According to r2SCAN with independent particles and HSE06's gap, where absorption reaches 1 per μm, Y5Si3N9 (Cmce) (remark: 0.46 eV above the gap) has a photon energy at which absorption reaches 1 per μm of 3.47 eV.
At the DFT-r2SCAN level, X1-lanthanum oxyorthosilicate shows a formation energy of -3.60 eV per atom.